Simulation summary

r²SCAN predicts that tetragonal HfNb4Mn5 in No. 123 has a CIELAB lightness of 83, a CIELAB a* of -1, a CIELAB yellow-blue coordinate b* of 1 and a chroma C* of 1.